DFT results

the surface dissociation step RuCl(CO)3* + * → Ru(CO)3* + Cl* on Al/Ru-terminated RuAl(110) was studied in harmonic transition-state theory on r2SCAN+rVV10//rev-vdW-DF2 (remark: the same calculation in rev-vdW-DF2 missed its lab check on barriers; the slab's lower magnetic state isn't used), where its base-10 logarithm of the forward reaction rate constant in s⁻¹ at 200 °C equals 7.1, its base-10 logarithm of the forward reaction rate constant in s⁻¹ at 300 °C equals 8.3, its base-10 logarithm of the forward reaction rate constant in s⁻¹ at 400 °C equals 9.1 and its log10 of the reverse rate constant in s⁻¹ at 300 °C, per site at unit coverages equals 9.3.
Ar_i in Bi3SbTe6 (R-3m) (an ordered alloy, with the pure elements as reservoirs) was studied in rev-vdW-DF2 with HSE06 band edges (remark: a lower state may be missing; not converged with the cell's size; not checked against measurements), where its defect formation energy at mid-gap equals 1.93 eV and its favored charge state for the Fermi level at the gap center equals 0.00 e.
The band of the antisymmetric deformation of CH3 bonded to S (2 modes per cell) at the reacting site after the step OH* + MeSO3H → O3SMe* + H2O on hydroxylated m-HfO2(-111) (2.3 terminal OH and 2.3 μ-OH per nm²) (1.3 nm² cell) was studied in PBEsol (remark: not checked against measurements; the product may have lower forms; rough, from few k-points), where its total in-plane IR intensity per cell (both components added) equals 5.3 km/mol.
Within PBEsol, the band of the rock of CH3 bonded to N (the 3rd highest in wavenumber of 3 such; 2 modes per cell) at the reacting site after the step SiMe3(NMe2) → SiMe3* + NMe2* on bare β-Ga2O3(010) (1.4 nm² cell) (remark: not checked against measurements; the product may have lower forms; rough, from few k-points) is found to have a total in-plane IR intensity per cell (both components added) of 34 km/mol.